Computed values

formula & symmetry & system & theory & result \\
\hline
ordered Sn0.5Ge0.5Te & P4/mmm, #123 & - & LDA & highest zone-centre vibration of the computed cell 120.0 cm⁻¹ \\
VAu & P4/mmm, #123 & - & PET-OMat-S (machine-learned potential) & highest zone-centre vibration of the computed cell 204.2 cm⁻¹ \\
Ga2Te2Se & Cm & - & r²SCAN+D3(BJ) & highest zone-centre vibration of the computed cell 264.6 cm⁻¹ \\
YSF & P-6m2 & - & PBEsol & highest zone-centre vibration of the computed cell 394.7 cm⁻¹ \\
Ag2GaBSe3S & P1, #1 & - & PBEsol & highest zone-centre vibration of the computed cell 602.5 cm⁻¹; energy of mixing from Ag2GaBS4 and Ag2GaBSe4 in the I-4 structure -0.095 meV/atom \\
Sr2Ta2O7 & C2/m & - & r2SCAN & highest zone-centre vibration of the computed cell 889.0 cm⁻¹ \\
Sr4Pd4Sb3As & Imm2, #44 & - & PBEsol & highest zone-centre vibration of the computed cell 219.2 cm⁻¹; energy of mixing from SrPdSb and SrPdAs in the P63/mmc structure 8.073 meV/atom \\
MoO3 (molybdenum trioxide) & Pbcm, #57 & - & HSE06 & highest zone-centre vibration of the computed cell 1055 cm⁻¹ \\
Tl2PbCl4 & C2/m, #12 & - & HSE06 & highest zone-centre vibration of the computed cell 196.0 cm⁻¹ \\
CaFeOTe & P21/m & - & HSE06 & highest zone-centre vibration of the computed cell 527.5 cm⁻¹ \\
Rb2VF4 & I4/mmm, #139 & +1% biaxial strain in the (001) plane & r2SCAN & highest zone-centre vibration of the computed cell 485.2 cm⁻¹; largest spin moment on one atom 2.413 μB; energy relative to the unstrained cell 1.288 meV/atom; mean in-plane stress, positive in tension 1.171 GPa \\
WPt4 & I4/m & - & MACE-MPA-0 (machine-learned potential) & highest zone-centre vibration of the computed cell 157.4 cm⁻¹ \\